According to HSE06, tetragonal thallium orthosilicate in I4$_1$/a, no. 88 has a total magnetic moment per atom of 0.0 μB/atom.